reaction Ru(cymene)(tmm)* → Ru(CH2C(CH)CH2)(cymene)* + H* on Ru(0001) precovered with 7.5 NH per nm², 1.59 nm² cell, cymene: p-cymene, tmm: trimethylenemethane
functional: r²SCAN+rVV10//rev-vdW-DF2
remark: the same calculation in rev-vdW-DF2 missed its lab check on clean surfaces' barriers; the layer has a lower arrangement that the search missed; the clean surface's value is doubtful; it binds differently on the clean surface
coverage-induced shift of the transition-state energy from its clean-surface value, both relative to the gas phase: 1.24 eV

the reaction CH3CH(CH3)OH* → CH3CH(CH2)OH* + H* on Rh(111) precovered with 2.5 Me-amd per nm², 1.57 nm² cell, Me-amd: N,N'-dimethylacetamidinate
functional: RPBE//rev-vdW-DF2
remark: it binds differently on the clean surface; the clean surface's cell may differ in width
coverage-induced shift of the transition-state energy from its clean-surface value, both relative to the gas phase: 0.67 eV

step Ir(CH$_{2}$CHCH$_{2}$)$_{3}$* + O* → Ir(CH$_{2}$CHCH$_{2}$)$_{2}$(CH$_{2}$CCH$_{2}$)* + OH* on Ir(111) with a preadsorbed O coverage of 7.4 nm⁻², slab area 1.61 × 10⁻¹⁴ cm² per cell
functional: RPBE//rev-vdW-DF2
remark: the barrier may be too low, as DFT didn't follow the whole path; it binds differently on the clean surface; the clean surface's cell may differ in width
coverage-induced shift of the transition-state energy from its clean-surface value, both relative to the gas phase: 0.64 eV